Computed values

crystal & symmetry & system & method & remark & result \\
\hline
RhSi & Pnma & P trapped at a vacancy of Rh, P next to 5 Rh and 3 Si, one Si atom moved from its own site to a site of Rh & r²SCAN & not checked against measurements; the lowest interstitial has a host atom off its site, which may take a high barrier to reach; in the undisturbed crystal it would dissolve less, bind to vacancies more strongly and perhaps move faster & vacancy trapping energy of interstitial phosphorus neglecting zero-point energy (positive when trapping is favorable) 2.34 eV; E$_{bind}$(P_i–vacancy) incl. ZPE (attraction positive) 2.34 eV \\
Al & Fm-3m & P trapped at a vacancy, P next to 12 Al & RPBE on rescaled r2SCAN geometries & not checked against measurements & vacancy trapping energy of interstitial phosphorus neglecting zero-point energy (positive when trapping is favorable) 2.22 eV; zero-point-corrected vacancy binding energy E$_{bind}$ of interstitial P (ZPE from r2SCAN, positive when binding is favorable) 2.26 eV \\